First-principles data

* Cd3Hg3S4Se2 in Cm, -0.8% uniaxial strain along [100]: PBEsol maximum first-shell bond length around selenium 2.652 Å, mean strain normal to the load axis 0.294 %